Computed values

| compound | symmetry | case | functional | remark | result |
|---|---|---|---|---|---|
| Ga7AlAs8 | No. 216 | point defect Sc_Al, ordered phase of the alloy | r²SCAN | - | Bader charge of the Sc atom (defect charge 0) 1.67 e |
| monoclinic hafnium dioxide | - | point defect Cd_Hf, q = -1, S = 1/2, approximately C1 symmetry | HSE | this charge is never the stable one | net spin on all the Cd atoms 0.02 electrons; net spin on all the Hf atoms -0.03 electrons; net spin on all the O atoms 1.01 electrons |
| HfSiO4 | I41/amd | P on Si's site next to interstitial H, charge -1, spin 1/2, about C1 symmetry, nucleus: O with 1 P at 1.73 Å and 2 Hf at 2.09 to 2.12 Å, 1.73 Å from the atom with the most spin | HSE | this charge is never the stable one | isotropic ¹⁷O hyperfine coupling a -74.6 MHz; axial ¹⁷O hyperfine coupling b (A∥ = a + 2b) -13.1 MHz; net spin on the atom (in its Voronoi cell) 0.090 electrons; net s spin on the atom (in its PAW sphere) 0.008 electrons; net p spin on the atom (in its PAW sphere) 0.059 electrons |
| monoclinic (P21/c) ZrO2 with La on 3.12% of the cation sites, Sc on 3.12% of the cation sites and compensating vacancies on 1.56% of the O sites | - | stress-free, one quasi-random Zr30LaScO63 cell | r²SCAN+rVV10 | - | effective coordination number of O 3.4; mean bond length of O 2.144 Å |